Computed values

compound	space group	observed	method	result
NaLi2TiBr6	P1	-	r2SCAN+U+rVV10	Ti–Br nearest-neighbor distance 2.59 angstrom; Li–Br nearest-neighbor distance 2.63 angstrom; Na–Br nearest-neighbor distance 2.83 angstrom
YScO3	Ibca	YScO3 (amorphous): band gap 6.0 eV (film)	HSE	theoretical lowest direct bandgap 5.63 eV; theoretical E_g^SOC 5.61 eV
YPdPtIn	P-6m2	-	r²SCAN	lightness (L*) 73; CIELAB a* (+ red, − green) 4; b* value 5; chroma C* 7
Cs3Ga4Al5	I-4m2	-	r2SCAN+SOC	VB spin splitting 9 meV; energy separation of the spin-split conduction bands 0.00 meV
CaZn12	I4/mmm	-	r²SCAN	Ca 3d projected DOS at the Fermi level (states/eV per Ca atom) 0.55; Zn 3d projected DOS at the Fermi level (states/eV per Zn atom) 0.006
Tl2Ba4Cu2HgO10	I4/mmm	-	r²SCAN	shear modulus of elasticity 30.6 GPa; modulus of elasticity 81.1 GPa; Poisson coefficient 0.32; calculated density 7.47 g/cc; modulus of hydrostatic compression 76.1 GPa; universal elastic anisotropy (A_U) 0.92
CrCo2	Cmcm	-	r²SCAN	K_0 143 GPa
shandite-type Co3Sn2S2	-	-	r²SCAN	ε′(633 nm) 9.9; ε_2 at 633 nm 15
Ca2VPt7P3	I-4m2	-	r²SCAN	C11 240 GPa; C12 120 GPa; C13 128 GPa; C33 259 GPa; C44 66.0 GPa; C66 39.0 GPa
CaCo2P2	P-3m1	-	r²SCAN	Bader volume averaged over Ca sites 12.9 Å³; Bader volume averaged over Co sites 12.6 Å³; Bader volume averaged over P sites 19.9 Å³
Ti6AlSb2	P-62m	-	r²SCAN	free-carrier plasma frequency 1.46 eV; √⟨v_F²⟩ 2.10 ×10⁵ m/s; bulk resistivity × electron mean free path 52.0 ×10⁻¹⁶ Ω m²; minimum plasma frequency 1.07 eV; largest principal plasma frequency 2.03 eV; ρλ along the most favorable axis 27.2 ×10⁻¹⁶ Ω m²
SrIr3Ga4	P4/mmm	-	r²SCAN	theoretical E_g^SOC 0.00 eV
Pd3Ag2Au	P21/m	-	r²SCAN	imaginary part of the dielectric constant due to interband transitions at 3 eV 10; imaginary part of the dielectric constant due to interband transitions at 5 eV 4.8
SrHf2F10	C2/c	-	r²SCAN	splitting of the top two valence bands 0.00 eV
Fr3Co2F7	I4/mmm	-	HSE	theoretical lowest direct bandgap 5.14 eV; theoretical E_g^SOC 5.12 eV
MnTi3S6	P-31c	-	r²SCAN	ρλ product along the least favorable axis 90.0 ×10⁻¹⁶ Ω m²; degree of spin polarization of the current -61 %
Cs3SbCl2F6	C2/m	-	r²SCAN	theoretical lowest direct bandgap including spin-orbit interaction 3.46 eV
C6H6BBrO2	P-1	-	r2SCAN+rVV10	H–O nearest-neighbor distance 0.98 angstrom; C–H nearest-neighbor distance 1.08 angstrom; B–O nearest-neighbor distance 1.37 angstrom; distance between nearest carbon atoms 1.39 angstrom; C–Br nearest-neighbor distance 1.90 angstrom
Zr2TiAgO	P4/mmm	-	r²SCAN	imaginary part of the dielectric constant due to interband transitions at 0.5 eV 61; imaginary part of the dielectric constant due to interband transitions at 0.75 eV 43; imaginary part of the dielectric constant due to interband transitions at 1 eV 34; imaginary part of the dielectric constant due to interband transitions at 1.25 eV 26; imaginary part of the dielectric constant due to interband transitions at 1.5 eV 23; imaginary part of the dielectric constant due to interband transitions at 2 eV 21
SrRuO3	R-3c	-	r²SCAN	V_zz at the Sr nucleus 2.88 ×10²¹ V/m²; Sr-site field-gradient asymmetry parameter 0.00; magnitude of the Sr quadrupole coupling constant 21.2 MHz; highest pure quadrupole resonance frequency of strontium 3.54 MHz; V_zz at the Ru nucleus -0.88 ×10²¹ V/m²; Ru-site field-gradient asymmetry parameter 0.00
TaCoRuIr	Pmmm	-	r²SCAN	unscreened Drude plasma energy 4.69 eV; unscreened plasma energy (minimum over polarisation directions) 3.60 eV; lowest plasmon excitation energy 9.86 eV; α_s (opaque sample) 38 %; luminous transmittance T_lum for a 10 nm thin film 11 %; width of the hyperbolic frequency range 0.00 eV
SrAlGe	P6_3/mmc	-	r²SCAN	free-carrier plasma frequency 3.03 eV; √⟨v_F²⟩ 4.40 ×10⁵ m/s; bulk resistivity × electron mean free path 24.7 ×10⁻¹⁶ Ω m²; minimum plasma frequency 2.91 eV; largest principal plasma frequency 3.25 eV; ρλ along the most favorable axis 23.8 ×10⁻¹⁶ Ω m²
C4H7NO6P2S2	P-1	-	r2SCAN+rVV10	C24 12.0 GPa; C25 9.3 GPa; C26 4.7 GPa; C34 6.2 GPa; C35 10.2 GPa; C36 1.5 GPa
CoUS3	Pnma	-	r²SCAN	electron occupation of the 3d subshell per cobalt atom 7.7; DOS-weighted average of E − E_F over occupied Co 3d states -1.82 eV; electron occupation of the 6d subshell per uranium atom 2.4; electron occupation of the 5f subshell per uranium atom 2.9; DOS-weighted average of E − E_F over occupied U 5f states -1.06 eV; electron occupation of the 3p subshell per sulfur atom 4.5
Sr2Pd2Si	Fdd2	-	r²SCAN	V_zz at the Sr nucleus -7.62 ×10²¹ V/m²; Sr-site field-gradient asymmetry parameter 0.79; magnitude of the Sr quadrupole coupling constant 56.2 MHz; highest pure quadrupole resonance frequency of strontium 8.88 MHz; V_zz at the Pd nucleus -14.0 ×10²¹ V/m²; Pd-site field-gradient asymmetry parameter 0.77
CoC6N6H3	P-31m	-	r²SCAN	effective hole mass parallel to the ab plane 10 m_0; c-axis hole effective mass 2.9 m_0
Ag4MnSb2S6	P21/c	-	r2SCAN shifted to the HSE06 gap	theoretical absorption edge offset above E_g 0.18 eV; threshold energy for direct absorption of 10 per micrometer 2.74 eV; α at 589 nm (direct transitions only) 0.00 per μm; maximum theoretical PV efficiency for a 0.5-micrometer-thick absorber (direct absorption only) 15.5 %
Ag2CuSnS4	I-4	-	r²SCAN	shear modulus of elasticity 16.1 GPa; modulus of elasticity 44.7 GPa; Poisson coefficient 0.39; calculated density 4.93 g/cc; modulus of hydrostatic compression 65.5 GPa; universal elastic anisotropy (A_U) 1.4
Ba2Ag4GaSn3	P-4m2	-	r²SCAN	density of states at the Fermi energy 0.47 per eV per atom
RbTlUBr6	P-31c	-	r2SCAN+U	V_zz at the Br nucleus 8.83 ×10²¹ V/m²; Br-site field-gradient asymmetry parameter 0.76; magnitude of the Br quadrupole coupling constant 65.9 MHz; highest pure quadrupole resonance frequency of bromine 36.0 MHz
Ag2TiSnS4	Pmn2_1	-	r²SCAN	Ti–S nearest-neighbor distance 2.25 angstrom; Ag–S nearest-neighbor distance 2.57 angstrom; Sn–S nearest-neighbor distance 2.62 angstrom
La3Cu2Ag4	C2/m	-	r²SCAN	free-carrier plasma frequency 4.49 eV; √⟨v_F²⟩ 5.33 ×10⁵ m/s; bulk resistivity × electron mean free path 13.7 ×10⁻¹⁶ Ω m²; minimum plasma frequency 3.76 eV; largest principal plasma frequency 4.87 eV; ρλ along the most favorable axis 11.6 ×10⁻¹⁶ Ω m²